We ran r2SCAN+rVV10 on CuGa2I7 (space group P1) and found that its total magnetic moment per atom is 0.00 μB per atom. We ran r2SCAN+rVV10 on Cs2NaFeBr6 (space group Fm-3m) and found that its total magnetic moment per atom is 0.00 μB per atom. When Cs2MoSe4 (space group I41/a) is calculated with DFT-r2SCAN, the total magnetic moment per atom is 0.00 μB per atom. We ran DFT-r2SCAN on LiCo3Ge2 (space group P6/mmm) and found that its total magnetic moment per atom is 0.00 μB per atom. When TlHgSbTe3 (space group Cc) is calculated with r2SCAN+rVV10, the total magnetic moment per atom is 0.00 μB per atom. When Li3TiCl6 (space group P4/nmm) is calculated with DFT-r2SCAN, the total magnetic moment per atom is 0.00 μB per atom. When rhombohedral barium titanate is calculated with r2SCANh, the total magnetic moment per atom is 0.00 μB per atom. We ran r2SCAN+rVV10 on Tl2HgSe2 (space group Ibam) and found that its total magnetic moment per atom is 0.00 μB per atom. We ran DFT-PBE on TaV2Co3Sb3 (space group Imm2) and found that its total magnetic moment per atom is 0.33 μB per atom. We ran rev-vdW-DF2 on SrSnS2 (space group Cc) and found that its total magnetic moment per atom is 0.00 μB per atom. When W3IrB3 (space group Cmcm) is calculated with DFT-r2SCAN, the total magnetic moment per atom is 0.00 μB per atom. We ran DFT-r2SCAN on Ta4WGe3 (space group I4/mcm) and found that its total magnetic moment per atom is 0.00 μB per atom. When Ta2V3Os2Si (space group Pm) is calculated with DFT-r2SCAN, the total magnetic moment per atom is 0.00 μB per atom. When La3Bi5Se12 (space group Cm) is calculated with r2SCAN+rVV10, the total magnetic moment per atom is 0.00 μB per atom. When rosiaite-type calcium metaantimonate is calculated with r2SCAN+rVV10, the total magnetic moment per atom is 0.00 μB per atom. When NaWF4 (space group C2/c) is calculated with DFT-r2SCAN, the total magnetic moment per atom is 0.00 μB per atom. When Pb2Hg4CdF10 (space group P4/mmm) is calculated with DFT-r2SCAN, the total magnetic moment per atom is 0.00 μB per atom. We ran DFT-r2SCAN on Ba2BiAcO6 (space group Fm-3m) and found that its total magnetic moment per atom is 0.00 μB per atom. When FeF2 (iron(II) fluoride) (space group P-31m) is calculated with r2SCAN+U+rVV10, the total magnetic moment per atom is 0.44 μB per atom. Experimentally, FeF2 (amorphous) has a saturation moment per atom of 1.3 μB (film, approximate; saturated at high field, below 21 K, magnetization). When Bi2CuO2Br3 (space group Cmcm) is calculated with vdW-DF3-opt2, the total magnetic moment per atom is 0.00 μB per atom. We ran DFT-PBE on YZr3S6 (space group P6322) and found that its total magnetic moment per atom is 0.21 μB per atom. When BeCN2 (space group R-3m) is calculated with r2SCAN+rVV10, the total magnetic moment per atom is 0.00 μB per atom. When CsCu2IBr2 (space group Cmcm) is calculated with r2SCAN+rVV10, the total magnetic moment per atom is 0.00 μB per atom. We ran DFT-r2SCAN on Cu3MnO4 (space group Pmma) (remark: the magnetic order is undecided) and found that its total magnetic moment per atom is 0.00 μB per atom. When KH4F5 (space group C2/m) is calculated with r2SCAN+rVV10, the total magnetic moment per atom is 0.00 μB per atom. When Zr3AuN (space group Pm-3m) is calculated with DFT-r2SCAN, the total magnetic moment per atom is 0.00 μB per atom. We ran DFT-r2SCAN on K2V4F13 (space group I4/mmm) and found that its total magnetic moment per atom is 0.00 μB per atom. We ran DFT-r2SCAN on CuH2F4 (space group P21/c) and found that its total magnetic moment per atom is 0.00 μB per atom. We ran r2SCAN+U on MnThI6 (space group R3) (remark: the magnetic order is undecided) and found that its total magnetic moment per atom is 0.00 μB per atom. When KBaCaNbO5 (space group P4/nmm) is calculated with DFT-r2SCAN, the total magnetic moment per atom is 0.00 μB per atom. We ran r2SCAN+U on SrFe2Si2O8 (space group P1) and found that its total magnetic moment per atom is 0.00 μB per atom. We ran DFT-r2SCAN on Ba2CoRuO6 (space group P63mc) and found that its total magnetic moment per atom is 0.00 μB per atom.